Task: estimate the HISS+SOC result for a tantalum atom occupying a niobium lattice site in HfNb2C3 (P-3m1, no. 164) (1-in-8 replacement).
Answer: density of states within about 0.4 eV of the Fermi level 0.225 states/eV per atom

Task: estimate the rMS-RPBEl result for Ga substituting for In in Mg6LaIn2 (P4/mmm) (1 in 8).
Answer: density of states within about 0.4 eV of the Fermi level 0.404 states/eV per atom